{"formula": "Cl-Ge(111) surface with each top Ge atom singly terminated", "case": "etch step (*Ge)3GeCl + H2O(g) → (*Ge)2GeCl(OH) + *GeH (H2O breaking the Ge-Ge back bond), cell area 1.25 nm²", "xc": "r2SCAN+rVV10", "ZPE correction to E_a (adsorbed state → TS) [eV]": -0.09, "ZPE(TS) − ZPE(separated reactants) [eV]": -0.06, "ZPE(adsorbed reactant state) − ZPE(separated reactants) [eV]": 0.03, "zero-point energy correction to the reaction energy relative to the separated reactants [eV]": 0.00}
{"formula": "adlayer of EtCp on Ni/Si-terminated NiSi(111)", "case": "supercell area of 1.16 nm²", "xc": "optB88-vdW//rev-vdW-DF2", "remark": "not checked against measurements; a forced packing, past saturation", "mean formation energy per adsorbate at 5.2 per nm², against CH4(g) and H2(g) [eV]": 6.66}